crystal, space group, method, magnetic moment [μB per atom]
SrPt2Ag3, P6/mmm, DFT-r2SCAN, 0.00
AlPS4, P-42c, r2SCAN+D4, 0.00